First-principles data

With TASK, we obtain for LaCoSi₃ (space group I4mm, no. 107) an electronic density of states near the Fermi level (within about 0.4 eV) of 0.320 states/eV per atom.
Calculations on LaYRh₂In₄ (space group C2/m, no. 12) ((2,2) superlattice) with r2SCAN yield an electronic density of states near the Fermi level (within about 0.4 eV) of 0.469 states/eV per atom.
Calculations on RhPt₂Ga₂ (space group Cmmm, no. 65) with r2SCAN yield an electronic density of states near the Fermi level (within about 0.4 eV) of 0.289 states/eV per atom.
With r2SCAN, we obtain for InSn (space group P3̄m1, no. 164) ((2,2) superlattice) an electronic density of states near the Fermi level (within about 0.4 eV) of 0.509 states/eV per atom.
With rSCAN, we obtain for A15 Nb3Si (space group Pm-3n) an electronic density of states near the Fermi level (within about 0.4 eV) of 1.054 states/eV per atom.
With r2SCAN, we obtain for TiTaBi (space group P4/nmm, no. 129) (remark: doubtful: the average over energy may be far from the value at the Fermi level itself, and can even change the other way) an electronic density of states near the Fermi level (within about 0.4 eV) of 0.632 states/eV per atom.
Calculations on Hf₂CuPd (space group P4mm, no. 99) ((1,1) superlattice) with MVS yield an electronic density of states near the Fermi level (within about 0.4 eV) of 0.484 states/eV per atom.
With PBEsol+SOC, we obtain for Pu2Ir3Rh3B4 (space group P6/mmm) (2 + 2 superlattice) an electronic density of states near the Fermi level (within about 0.4 eV) of 0.854 states/eV per atom, a highest spin magnetic moment among all atomic sites of 4.792 Bohr magnetons and a largest orbital moment magnitude on any atom of 3.035 Bohr magnetons.
Calculations on Nb₆GaPt (space group Pm3̄, no. 200) with PBEsol+SOC yield an electronic density of states near the Fermi level (within about 0.4 eV) of 1.159 states/eV per atom.
Calculations on rock-salt CdTe (space group Fm-3m) with PBEsol yield an electronic density of states near the Fermi level (within about 0.4 eV) of 0.431 states/eV per atom.
Calculations on ZrMnCoPb (space group F4̄3m, no. 216) with r2SCAN (remark: not the ground state) yield an electronic density of states near the Fermi level (within about 0.4 eV) of 0.845 states/eV per atom, an electron spin polarization in an energy window around EF of -71.13 % and a highest spin magnetic moment among all atomic sites of 3.697 Bohr magnetons.
Calculations on LiSmTeSe (space group R3̄m, no. 166) ((2,2) superlattice) with PBEsol yield an electronic density of states near the Fermi level (within about 0.4 eV) of 2.050 states/eV per atom, an electron spin polarization in an energy window around EF of 88.91 % and a highest spin magnetic moment among all atomic sites of 5.255 Bohr magnetons.
Calculations on MnCoN2 (space group P-4m2) (4 + 4 superlattice) with LDA yield an electronic density of states near the Fermi level (within about 0.4 eV) of 0.798 states/eV per atom.
Calculations on Sc₂HfTl (space group P4/mmm, no. 123) with LDA yield an electronic density of states near the Fermi level (within about 0.4 eV) of 1.058 states/eV per atom.
With PBEsol, we obtain for HfZrB (space group P2/c, no. 13) ((2,2) superlattice) an electronic density of states near the Fermi level (within about 0.4 eV) of 0.623 states/eV per atom.
Calculations on USi₂ (space group I4₁/amd, no. 141) with WC yield an electronic density of states near the Fermi level (within about 0.4 eV) of 2.006 states/eV per atom.
With r2SCAN, we obtain for Ba2Cu2BiAs (space group P-3m1) (2 + 2 superlattice) an electronic density of states near the Fermi level (within about 0.4 eV) of 0.225 states/eV per atom.
With HSE06, we obtain for TaNbZn₄Tl₂ (space group P4/mmm, no. 123) ((1,1) superlattice) an electronic density of states near the Fermi level (within about 0.4 eV) of 0.202 states/eV per atom.
With r2SCAN, we obtain for GdAl₂ (space group P6/mmm, no. 191) an electronic density of states near the Fermi level (within about 0.4 eV) of 0.416 states/eV per atom, an electron spin polarization in an energy window around EF of -20.12 % and a highest spin magnetic moment among all atomic sites of 6.883 Bohr magnetons.
With WC, we obtain for AgCu₂Br₄ (space group P4̄2m, no. 111) an electronic density of states near the Fermi level (within about 0.4 eV) of 0.919 states/eV per atom.
Calculations on Mg₂TaPt₃ (space group P4/mmm, no. 123) with LDA yield an electronic density of states near the Fermi level (within about 0.4 eV) of 0.416 states/eV per atom.
Calculations on TaRuCoAl (space group F4̄3m, no. 216) with PBEsol yield an electronic density of states near the Fermi level (within about 0.4 eV) of 0.596 states/eV per atom, an electron spin polarization in an energy window around EF of 36.35 % and a highest spin magnetic moment among all atomic sites of 0.798 Bohr magnetons.
Calculations on Co₂Zn₂SnGe (space group Amm2, no. 38) ((1,1) superlattice) with PBEsol yield an electronic density of states near the Fermi level (within about 0.4 eV) of 0.620 states/eV per atom.
With r2SCAN+rVV10, we obtain for LiCoIrSi (space group F4̄3m, no. 216) ((1,1) superlattice) an electronic density of states near the Fermi level (within about 0.4 eV) of 0.401 states/eV per atom.